DFT results

1. an O vacancy near the interface of amorphous Al2O3 on bixbyite In2O3(001), 2.4 Å into the bixbyite In2O3 from interface 1, at a site bonded to 4 In: hybrid DFT (HSE06) (remark: one site in one model; one charge is only metastable; this method missed its lab check; includes rebonding) vertical level above valence band of bixbyite In2O3 (charge +1 to +2) 1.95 eV, lattice relaxation energy following the vertical +1 → +2 transition 0.91 eV, 1D configuration coordinate offset ΔQ, charge states +2/+1 4.6 amu^½ Å